DFT results

Task: estimate the PET-OMat-S (machine-learned potential) result for Ir3MoZr4 (space group I4/mmm) (remark: without LO-TO splitting).
Answer: highest phonon wavenumber at q = 0 (without LO–TO splitting) 261 cm^-1

Q: What does r2SCAN+D3(BJ) give for PF4 (space group P1)?
A: The mass density is 2.497 g/cm^3, the average nearest-neighbor distance is 1.567 Å, the cell length a is 4.709 Å, the b-axis lattice constant is 4.768 Å, the unit cell dimension c is 7.016 Å and the first-shell ⟨d⟩ at the P site is 1.740 Å.

Q: What does r2SCAN+D3(BJ) give for beta-TeO2 (space group Pbca) (at 6 GPa)?
A: The conduction-band effective mass is 0.50 m0.

Q: What does PET-OMat-S (machine-learned potential) give for NbCr4Mo5 (space group P4/mmm)?
A: The elastic stiffness constant C44 is 75.87 GPa, the νH is 0.324, the longitudinal sound velocity vl (polycrystalline) is 6.250 km/s, the polycrystalline shear wave velocity is 3.192 km/s and the elastic-constant Debye temperature TD is 437.6 K.